With TASK, we obtain for monoclinic selenium (space group C2/c) an average electron effective mass of 0.37 m₀.
Calculations on Zn2HgS2Te (space group I-4m2) (at 3 GPa) with HSE06 yield an average electron effective mass of 0.14 m₀.
Calculations on BaLa2O4 (space group Cmcm) (+1.5% uniaxial strain along [100]) with vdW-DF2 yield an average electron effective mass of 0.81 m₀.
With GLLB-SC, we obtain for triclinic Hf1 S5 Te1 Zr2 (space group P1) (remark: doubtful) an average electron effective mass of 0.66 m₀.
Calculations on Na2BiSbO4 (space group C2) with r2SCAN yield an average electron effective mass of 0.40 m₀.
With mTASK, we obtain for orthorhombic C2 N2 Se1 (space group Cmce) an average electron effective mass of 1.31 m₀.
Calculations on zircon-type lutetium orthovanadate (space group I4_1/amd) (biaxially strained by +3% in the (001) plane) with r2SCAN yield an average electron effective mass of 1.21 m₀.
Calculations on monoclinic C3H3BrN2O3 (space group P2_1/m) (biaxially strained by +1% in the (001) plane) with r2SCAN+rVV10 yield an average electron effective mass of 4.34 m₀.
With LDA, we obtain for orthorhombic hafnium germanate (space group Cmmm) an average electron effective mass of 0.34 m₀.
With AK13, we obtain for tetragonal As2 Ba1 Ca2 O1 Sr1 (space group I4mm) an average electron effective mass of 0.38 m₀.
Calculations on ZnNbVO6 (space group Cm) with PBEsol yield an average electron effective mass of 2.33 m₀.
Calculations on alpha-Si3N4 (space group P31c) (+1.8% shear strain between [0001] and [11-20]) with GFN1-xTB (tight binding) yield an average electron effective mass of 0.89 m₀. When Si3N4 (amorphous) is measured, the electron mass is 0.5 m_e (film, approximate value).
Calculations on orthorhombic silicon dioxide (space group P2_12_12_1) (biaxially strained by +2% in the (010) plane) with r2SCAN yield an average electron effective mass of 0.55 m₀. Experiment gives SiO2 (amorphous) an electron mass of 0.5 m_e (film, tunnelling effective mass, thermally grown thin oxide, Fowler-Nordheim tunnelling).
With r2SCAN+D3(BJ), we obtain for monoclinic Bi2 Sb2 Se1 Te5 (space group Cm) an average electron effective mass of 0.16 m₀.
Calculations on orthorhombic Al5 As3 N1 P1 (space group Imm2) (in the Ga5NPAs3 lattice) with r2SCAN yield an average electron effective mass of 0.23 m₀.
With PBEsol, we obtain for tetragonal aluminium sulphide (space group I4_1md) an average electron effective mass of 0.42 m₀.
With GAM, we obtain for C14H14N4O4 (space group P-1) (remark: doubtful) an average electron effective mass of 4.60 m₀.
Calculations on C10H9BrClNO2 (space group P21) with r2SCAN+D3(BJ) yield an average electron effective mass of 3.70 m₀.
Calculations on Mg2Hg3S5 (space group I-4m2) with MS1 yield an average electron effective mass of 0.15 m₀.
With LDA, we obtain for cubic I1 Li6 O5 P1 (space group F-43m) an average electron effective mass of 0.54 m₀.
With GLLB-SC, we obtain for monoclinic C10H6Tl2F4N4 (space group C2/m) (at p = 4 GPa) an average electron effective mass of 1.47 m₀.
Calculations on tetragonal Mg1 Na2 S4 Si1 (space group I-42m) with r2SCAN yield an average electron effective mass of 0.28 m₀.
With r2SCAN+D3(BJ), we obtain for beta-acetonitrile (methyl cyanide) (space group Cmc2_1) (at p = 6 GPa) an average electron effective mass of 0.87 m₀.
Calculations on Sr3Bi2Te6 (space group R-3m) with r2SCAN+D3(BJ) yield an average electron effective mass of 0.25 m₀.